First-principles data

Task: estimate the r²SCAN result for P on Si's site next to Y on Hf's site in HfSiO4 in I41/amd.
Answer: metastable (0/-) level relative to the valence band maximum 5.94 eV and metastable (-/2-) level relative to the valence band maximum 4.28 eV

Q: What does HSE06 give for the (110) surface of Ca2HfS4 in Cmmm (ending in half a plane of Ca over S, from the bulk band edges)?
A: The ionisation energy is 3.8 eV.

Task: estimate the r²SCAN with HSE06 band edges result for a nitrogen dopant on an oxygen site (N$_{O}$) in PrNaO$_2$ in I4$_1$/amd, tetragonal (remark: further charges may be stable; 4f levels left out).
Answer: (3+/2+) level relative to the valence band maximum 0.63 eV, (3+/2+) level's depth below the conduction band minimum 4.11 eV, (2+/0) level relative to the valence band maximum 1.07 eV, (2+/0) level's depth below the conduction band minimum 3.67 eV, (0/-) level relative to the valence band maximum 2.24 eV and (0/-) level's depth below the conduction band minimum 2.50 eV

Task: estimate the r²SCAN+U result for a statistically disordered mixed crystal of YFe$_{0.25}$V$_{0.75}$O$_3$ in Pnma, orthorhombic.
Answer: heat of mixing 4.1 meV/atom, solid-solution interaction parameter W 0.109 eV per shared site, net spin moment m$_s$ 0.00 μB/atom, density 5.57 g/cm3 and excess volume relative to Vegard's law -0.2 %

Task: estimate the r²SCAN result for the (10$\bar{1}$1) facet of Pd$_3$La$_7$ in P6$_3$mc, hexagonal (Pd termination above 2 La (out of 3 La) and 2 La).
Answer: work function φ 2.8 eV

Measurements on PbSe (Fm-3m) find an electron affinity of 4.2 eV.
Task: estimate the HSE06 result for the (210) facet of rock salt lead selenide (a half-occupied layer of PbSe termination above PbSe, from the bulk band edges).
Answer: electron affinity 3.9 eV

Q: What does r²SCAN give for the (001) facet of V$_2$TaC in Cmcm, orthorhombic (V termination above V)?
A: The work function φ is 4.0 eV.

Q: What does PBE0 give for an arsenic–boron defect pair (As$_{Si}$–B$_{Si}$) in quartz (silica) in P3$_2$21, trigonal (remark: the host may rearrange around As_Si–B_Si(-2))?
A: The pair binding energy (energy released on pairing) for (As$_{Si}$-B$_{Si}$)$^{2-}$ from As$_{Si}^{-}$ + B$_{Si}^{-}$ is -0.50 eV.

Experimentally, Y2O3 (Ia-3) has an electron affinity of 1.84 eV.
Q: What does HSE06 give for the (100) facet of monoclinic yttrium oxide in C2/m, monoclinic (a half-occupied layer of O termination above YO, from the bulk band edges)?
A: The electron affinity is 1.6 eV.

Q: What does r²SCAN give for a dilute solid solution of tin in L21 AlMnCo$_2$ (remark: it replaces Al)?
A: The dissolution enthalpy under solute-saturated conditions is 0.21 eV and the volume change ΔV is 7.7 Å³ per solute atom.

Q: What does r²SCAN+rVV10 give for the (0001) facet of magnesium thioaluminate in R$\bar{3}$m, rhombohedral (S termination above Al)?
A: The outward relaxation of surface S atoms relative to the slab center is 0.01 angstrom.

Task: estimate the r²SCAN with HSE06 band edges result for a phosphorus dopant on a silicon site (P$_{Si}$) in AlTlSiO$_4$ in Pnma, orthorhombic (growth conditions giving the lowest defect formation energy).
Answer: energy of defect formation with the Fermi level at the gap centre -0.99 eV

Task: estimate the HSE06 result for a statistically disordered mixed crystal of CdS$_{0.257}$Te$_{0.743}$ in F$\bar{4}$3m, cubic.
Answer: theoretical E$_{gap}$ with SO coupling 1.30 eV, theoretical bandgap bowing coefficient b 1.10 eV and SOC-corrected bandgap bowing parameter 1.19 eV

Q: What does r²SCAN+rVV10 give for the (21$\bar{3}$4) facet of CaSrTe$_2$ in R$\bar{3}$m, rhombohedral (CaSrTe2 termination above CaSrTe2)?
A: The surface formation energy is 0.6 J/m2.

Q: What does HSE06 give for the (100) surface of Zn2SeS in P-4m2 (ending in ZnS over ZnSe, from the bulk band edges)?
A: The ionisation energy is 6.4 eV.

Task: estimate the r²SCAN with HSE06 band edges result for a missing yttrium atom (V$_{Y}$) in Y$_7$LaO$_{12}$ in C2/c, monoclinic (Wyckoff position 4e (0, 0.72, 0.25), at the chemical potential limit most favorable to the defect) (remark: further charges may be stable).
Answer: formation energy at the VBM for charge state +3 3.29 eV, formation energy at the VBM for charge state +2 3.84 eV, formation energy at the VBM for charge state +1 4.62 eV, formation energy at the VBM for charge state 0 5.78 eV, formation energy at the VBM for charge state -1 7.31 eV and formation energy at the VBM for charge state -2 8.79 eV